Calculated properties

formula; space group; case; functional; remark; result
CHC adlayer on the Al/Sc-terminated Al3Sc(111) surface; -; slab cell with a surface area of 1.16 nm²; optB88-vdW//rev-vdW-DF2; "not checked against measurements; the surface itself rearranges"; E_f per adsorbate at 6.9 nm⁻² (average, referenced to CH4(g) and H2(g)) 2.87 eV
clean (110) surface of NiAl; -; "surface Ni atom (bonded to H, 6 Al and 4 Ni; 0.1 Å below the adsorbate-free surface's top heavy atom; one of 2 alike) beside adsorbed atomic H, surface concentration Γ = 1.08 nm⁻²"; r²SCAN on r²SCAN+rVV10 geometries; -; "Bader charge on Ni in the ground state -1.42 e; QTAIM charge of Ni in the presence of the core hole, including the hole's charge -0.66 e"
YRh2Si2 (yttrium rhodium silicide); I4/mmm; -; r²SCAN + SOC; not checked against measurements; "e-ph coupling constant 0.336; electron–phonon transport coupling parameter λ_tr for current along a 0.348; c-axis transport electron–phonon coupling constant 0.330; logarithmically averaged phonon energy ħω_log 23.9 meV"
alpha-quartz SiO2; P3221; vacancy of O next to a vacancy of Si, charge +1, spin 1/2, about C1 symmetry, nucleus: O with 1 O at 1.32 Å and 1 Si at 1.89 Å, 1.32 Å from the atom with the most spin; r²SCAN on HSE06 geometries; "this charge is never the stable one; in a test radical the isotropic part was over 25% off the all-electron value"; "isotropic hyperfine interaction with the oxygen-17 nucleus -63.4 MHz; axial component of the ¹⁷O hyperfine tensor, (A∥ − A_iso)/2 -73.6 MHz"